DFT results

formula; space group; case; functional; remark; compression modulus [GPa]
Na3CrH6; C2/m; -; DFT (PBEsol); -; 34
Lu9ZnGa2; Cmmm; -; SevenNet-0 (machine-learned potential); doubtful: it relaxed to a cell whose proportions differ from the given one's by over 8%; 57
CoPd2IrGe8; C2; -; PET-OMat-S (machine-learned potential); -; 116
PbBi2HfO6; R3; on the lattice of CaBi2HfO6; MACE-MPA-0 (machine-learned potential); -; 95
SnTiPt2Se8; P2/m; -; rVV10; -; 40
MoRh3Al2; P4/mmm; -; hybrid DFT (HSE06); -; 248
W3MoCu2Al10; P4/mmm; -; EAM (force field); -; 112
Y4AuAsSe2; P2/m; -; SevenNet-l3i5 (machine-learned potential); -; 62
LiZnGe; P63/mmc; -; DFT (PBEsol); -; 58
Mo3MnGa2C2; P3m1; -; PET-OMat-S (machine-learned potential); -; 163
MgAg2Sn; P4/mmm; -; PET-OMAD-S (machine-learned potential); -; 71
ZrIrCo4; F-43m; -; PET-OMat-S (machine-learned potential); -; 190
Cr3Si; Fm-3m; -; MACE-MPA-0 (machine-learned potential); -; 211
HfNb3C3Si; R3m; -; MACE-MPA-0 (machine-learned potential); -; 233
Ag7In; Fmmm; -; hybrid DFT (HSE06); -; 87
LaNi7O12; Im-3; -; CHGNet 0.3.0 (machine-learned potential); -; 145
CoCuIn; I4mm; -; DFT (PBEsol); -; 150
L12 CoNi3; -; -; EAM (force field); doubtful: the cell is unstable against strain in DFT; 180
RbPbBi; P63mc; -; DFT (r2SCAN); -; 19
TaMoSi; P-62m; -; PET-OMat-S (machine-learned potential); -; 217
SrSnHf2O6; P4/mmm; -; SevenNet-0 (machine-learned potential); -; 171
RuBi2; Fm-3m; -; DFT (PBEsol); -; 105
Ti2Sn; P63/mmc; -; hybrid DFT (HSE06); -; 129
Ag3NbS3Se; R3m; -; PET-OMat-S (machine-learned potential); -; 24